DFT results

Compound  Symmetry  System  Method  Result
Fe4Bi3LaO12  Pm  -  HSE06  computed largest energy gap near the Fermi level 2.131 eV; computed E_gap (HOMO-LUMO) 2.131 eV; largest local spin magnetic moment μ_spin 4.192 Bohr magnetons
WSrBa2O6(010) slab  C2/m  12.0-Å-thick slab  rMS-RPBEl  ionization potential (IP) 4.67 eV